With r2SCAN, we obtain for Cs2RbLiS2 (P2_1/m) a mean atomic volume of 34 Å3/atom.